crystal	space group	method	lowest optical phonon at the zone centre (negative if imaginary) [cm⁻¹]
V2TaSiC4	No. 156	PBEsol	73.90